{"formula": "clean Cu2O(111) slab", "case": "surface Cu atom (bonded to O; 3.0 Å below the adsorbate-free surface's top heavy atom; one of 3 alike) beside reacted GaEt3 (split into C4H10Ga (on O) and C2H5CuO (with CuO from the slab, with no bond to the surface)), adsorbed at a surface density of 0.81 × 10¹⁴ per cm²", "xc": "r2SCAN ΔSCF on r2SCAN+rVV10 geometries", "remark": "its lab check passed, but had no case like this; another termination may be more stable; the surface is metastable, as it has a lower form; includes a rearrangement of the slab; its calibration, in a metal, may not carry over; other products may be lower; less sure for a transition metal in a compound", "Cu 2p3/2 BE (vs. E_vac of the adsorbate-free surface, one-point calibration to experiment) [eV]": 937.36}
{"formula": "c-elemental silicon", "case": "O–Au complex (O_i–Au_Si), lowest formation energy configuration for each q", "xc": "DFT-r2SCAN", "lowest principal elastic dipole moment at charge -1 and EF = Ev (positive sign: defect expands the lattice) [eV]": -3.0, "middle eigenvalue of the elastic dipole tensor, charge state -1, EF at the valence band maximum (positive for lattice expansion) [eV]": 9.6, "elastic dipole tensor, max. principal value (q = -1, EF at VBM, > 0 for expansion) [eV]": 17.2}
{"formula": "SiO2(101) (α-cristobalite, 4.9 single silanols/nm²)", "case": "band of the symmetric C-H stretch of CH3 bonded to O (3 modes per cell) at the reacting site before the step O-Hf(OMe)3* + H2S → O-Hf(OMe)2(SH)* + MeOH (earlier: Hf(OMe)4 monomer binds at O-H and loses OMe as MeOH), cell covering 1.6 square nanometres", "xc": "r2SCAN+rVV10", "remark": "such values missed their lab check in r2SCAN+rVV10", "lowest harmonic frequency in the band [cm⁻¹]": 2985, "harmonic frequency ω of the band's highest-frequency mode [cm⁻¹]": 2991}
{"formula": "α-Al2O3", "sg": "R-3c", "case": "Mg on Al's site next to N on O's site, charge 0, spin 1, about C1 symmetry, nucleus: N with 3 Al at 1.91 to 2.25 Å and 1 Mg at 2.30 Å, part of the defect and with the most spin", "xc": "DFT-HSE06", "¹⁴N principal hyperfine coupling constant (smallest in magnitude) [MHz]": -26.1, "principal component of A(¹⁴N) with the second-largest magnitude [MHz]": 31.6, "largest-magnitude principal value of the ¹⁴N hyperfine tensor [MHz]": 37.5, "core contribution to A_iso(¹⁴N) [MHz]": -39.8}
{"formula": "aqueous Zr(OH)3-OZr(OH)3 + HF reaction (Zr–O cleavage, ZrO2 cluster model)", "case": "4 extra explicit H2O, [etchant] = 1 M, incoming ligand coordinates to the metal first", "xc": "ωB97M-V/SMD//B3LYP-D4", "remark": "this method missed its lab check; includes the metal's uptake of water; the metal may hold too few waters; forms with a further bridge, which can be much lower, were left out", "third-intermediate electronic energy relative to separated reactants, before bond cleavage with a new non-water group on the metal centre [kJ mol⁻¹]": -173.5, "electronic energy of the fourth transition state (Zr–O bond breaking) with respect to the isolated reactants [kJ mol⁻¹]": -164.1, "electronic energy change from the isolated reactants to the product complex [kJ mol⁻¹]": -187.1}
{"formula": "S diffusion along the coincidence interface of Rh(111) with TiN(001)", "case": "coincidence-site match of 16:11 surface cells, θ = 4.3°, TiN strain 2.4%, -0.8%", "xc": "DFT-r2SCAN", "remark": "this method missed its lab check; an idealized interface", "energy of the segregated solute minus that at its most stable site in bulk Rh [eV]": -1.19}
{"formula": "hexagonal boron nitride", "case": "vacancy–Be complex (V_N–Be_B), at the measured lattice, charge 0, atom: N with 2 B at 1.40 to 1.42 Å and 1 Be at 1.56 Å, 1.6 Å from the defect", "xc": "DFT-r2SCAN", "remark": "the vacancy's electrons may be shared out unevenly", "ground-state partial charge on nitrogen from Bader analysis [e]": -2.26, "Bader charge difference Δq of N (defective minus pristine crystal) [e]": -0.04}
{"formula": "gaseous AsCl2(NCO)", "case": "name: dichloro(isocyanato)arsine", "xc": "binary-encounter-Bethe (BEB) theory on G0W0 levels//ωB97X-D3(BJ)", "remark": "not checked against measurements", "100 eV total electron ionisation (EI) cross-section [Å²]": 14.1, "200 eV total electron ionisation (EI) cross-section [Å²]": 11.2, "500 eV total electron ionisation (EI) cross-section [Å²]": 6.58, "1000 eV total electron ionisation (EI) cross-section [Å²]": 3.98}
{"formula": "α-germanium", "case": "F–vacancy complex (F_i–V_Ge), N↑ − N↓ equivalent to 2 μB at q = -1 and 1 μB at q = -2", "xc": "DD-r2SCAN", "remark": "the spin is unsure; one vibration describes it poorly; from an extrapolated curve; such barriers missed their lab check, and real ones can be far lower", "hole capture barrier from Marcus theory (initial charge state -2) [eV]": 0.19}
{"formula": "HfO2 (hafnium dioxide)", "sg": "Pca21", "case": "Ta–N complex (Ta_Hf–N_O), lowest formation energy configuration for each q", "xc": "DFT-HSE06", "remark": "the supercell may bias an open shell's anisotropy; not checked against measurements", "thermodynamic transition level ε(0/-1) relative to the valence band maximum at a hydrostatic volumetric strain of -1.5% [eV]": 5.135, "thermodynamic transition level ε(0/-1) relative to the valence band maximum at a hydrostatic volumetric strain of +1.5% [eV]": 5.003, "defect level E(0/-1) − Ev, (001) biaxial strain of -2% [eV]": 5.132, "defect level E(0/-1) − Ev, (001) biaxial strain of +2% [eV]": 4.957, "thermodynamic transition level ε(0/-1) relative to the valence band maximum, uniaxial stress along [100] giving -1% strain [eV]": 5.045, "thermodynamic transition level ε(0/-1) relative to the valence band maximum, uniaxial stress along [100] giving +1% strain [eV]": 5.086}
{"formula": "HfZrO4 (hafnium zirconate)", "sg": "Pc", "case": "H–Sr complex (H_i–Sr_Hf), polar orthorhombic phase, Hf and Zr in alternate (001) planes, charge 0, spin 1/2, about C1 symmetry, nucleus: Zr with 7 O at 2.02 to 2.29 Å, 4.02 Å from the atom with the most spin", "xc": "DD-PBE0 on HSE06 geometries", "remark": "this charge is never the stable one; the isotropic part lacks core polarization", "axial hyperfine parameter b of ⁹¹Zr (defined by A∥ = a + 2b) [MHz]": -5.30}
{"formula": "interstitial S atom beneath the Al3Ta(110) surface with Al termination", "case": "energetically most favourable site 2.15–5 Å into the slab, at 1.4 S atoms per square nanometre", "xc": "BEEF-vdW on rescaled rev-vdW-DF2 geometries", "remark": "the same calculation in rev-vdW-DF2 missed its lab check on pure metals; metastable, as a structure with a displaced host atom lies over 1 eV lower", "energy change on absorbing S from H2S(g) and releasing H2(g) (negative if energetically favourable) [eV]": 3.81, "E_rel with respect to S_ads [eV]": 5.65}
{"formula": "hydroxylated m-ZrO2(001) (7.5 μ-OH per nm²)", "case": "band of the symmetric C-H stretch of CH3 bonded to Si (3 modes per cell) at the reacting site after the step O-H* + SiMe3(NMe2) → O-SiMe3* + HNMe2, cell covering 1.1 square nanometres", "xc": "rev-vdW-DF2", "remark": "such values missed their lab check in r2SCAN+rVV10; the product may have lower forms", "harmonic band position averaged over modes with intensities as weights [cm⁻¹]": 2928}
{"formula": "B on Si's site near the interface of SiO2 on Si3N4", "case": "0.8 Å into the amorphous SiO2 from interface 2, at a site bonded to 1 N + 3 O", "xc": "HISS", "remark": "one site in one model; the same calculation in HSE06 missed its lab check", "U_eff (q = 0) [eV]": 1.03}
{"formula": "Si(GeH3)2(OH)-GeH3 + H2SO5 reaction in water (Si–Ge bond oxidation, cluster model of SiGe)", "case": "3 extra explicit H2O, preassociated etchant at 1 mol/L, multistep oxidation", "xc": "ωB97M-V/SMD//B3LYP-D4", "remark": "this method missed its lab check; ωB97M-V's barriers for Ge and SiGe are far above those from measured etch rates", "gas-phase ΔEel part of the activation Gibbs energy at 25 °C [kJ mol⁻¹]": -1.3, "implicit-solvent correction to the activation free energy at 25 °C [kJ mol⁻¹]": 39.4, "zero-point energy contribution to the Gibbs free energy of activation at 25 °C [kJ mol⁻¹]": -8.0, "thermal contribution to the activation enthalpy (excluding zero-point energy) at 25 °C [kJ mol⁻¹]": 1.7, "entropic contribution (−TΔS‡) to the Gibbs free energy of activation at 25 °C [kJ mol⁻¹]": 50.8}
{"formula": "freestanding (001)-oriented monoclinic ZrO2 (P21/c) thin film with a thickness of 6 cation layers", "case": "2×1 cell, bare, 1 Sr and 1 V_O per 54 Å² cell with Sr substituted for Zr, dopants in the outermost cation layer", "xc": "one-shot HSE06 on r2SCAN+rVV10 orbitals and geometries", "remark": "the same calculation in r2SCAN+rVV10 missed its lab check; the doped film is only metastable with the dopants in the middle", "segregation energy relative to the film centre, negative if favourable [eV per Sr]": -2.055}
{"formula": "tetragonal barium titanium oxide", "sg": "P4mm", "case": "Gd substituting for Ba, Δμi = 0 for all elements, relative to the elemental phases", "xc": "r2SCAN with HSE06 band edges", "remark": "the perfect host is probably unstable at 0 K; the guest's 4f shell is frozen; not checked against measurements", "formation energy ΔEf with the Fermi level at the center of the bandgap [eV]": -2.01, "most stable charge state with the Fermi level at midgap [e]": 1}
{"formula": "Si-site La near the boundary between SiO2 and polar-face 4H-SiC", "case": "interface 2: SiO2 on C-face 4H-SiC(000-1), depth in SiC: 0.9 Å, nearest neighbors of site: 4 C", "xc": "DFT-r2SCAN", "remark": "one site in one model; includes a wider rearrangement of the stack; not converged with the cell's size; its depth differs with its charge", "thermodynamic transition level ε(-1/-3) relative to the 4H-SiC valence band maximum [eV]": 1.66}
{"formula": "surface reaction RhCl(CO)2* + B* ⟶ Rh(CO)2* + BCl* on the Rh(100) slab", "xc": "RPBE//rev-vdW-DF2", "remark": "this method puts whole depositions too far uphill", "reaction energy with each species adsorbed separately [eV]": -0.05}
{"formula": "SiH2Cl on tetragonal MoSi2(112), Si-terminated, precovered with (CH3)3CN (2.4 nm⁻²)", "case": "1.65 nm² of surface per periodic cell", "xc": "r2SCAN+rVV10//rev-vdW-DF2", "remark": "the same calculation in rev-vdW-DF2 missed its lab check on clean surfaces", "formation energy (gas-phase references: SiH4, HCl, H2) [eV]": -1.44}
{"formula": "Hf0.5Zr0.5O2, polar orthorhombic phase (Pca21)", "case": "ε = -2% (biaxial), (011) film, Hf16Zr16O64 SQS supercell, uniform P reversal, oxygen moving across the cation planes via a Pbcm structure", "xc": "r2SCAN+rVV10", "VTS per cation [Å^3]": 32.22, "computed band gap (at the transition state) [eV]": 4.43}
{"formula": "a shorted capacitor of wurtzite Al0.67Sc0.33N (0001) between W(110) electrodes", "case": "8 cation planes thick, ordered alloy with zigzag chains of the rarer cation, bcc W strained to fit the film, abrupt single-domain model, polarized from bottom to top, with one N moved from the film's outermost layer into the electrode at the top interface, one per 83 Å², neutral cell, planes counted from the interface that the polarization points away from", "xc": "r2SCAN+rVV10", "remark": "not checked against measurements", "defect-induced Δ(E_band − EF) in cation plane 7 [eV]": -0.29, "defect-induced Δ(E_band − EF) in cation plane 8 [eV]": -0.27}
{"formula": "Ti diffusion along the Σ17 (530)[001] symmetric tilt grain boundary in bcc Mo", "xc": "DFT-r2SCAN", "remark": "this method missed its lab check", "energy of the segregated solute minus that at its most stable site in bulk Mo [eV]": 0.09}
{"formula": "rutile germanium oxide", "sg": "P42/mnm", "case": "C substituting for O, spin-1/2 defect with q = -1, phonon-electron scattering omitted, mean over crystal directions", "xc": "PBEsol (partly with r2SCAN force constants) + T-matrix and Boltzmann transport", "remark": "the same calculation in r2SCAN missed its lab check on dopants that give free carriers; the defect's scattering is probably a little low; leaves out scattering by the defect's spin or reorientation", "concentration of defects at which the phonon thermal conductivity at 300 K falls by 10% [cm^-3]": 1.2e+20}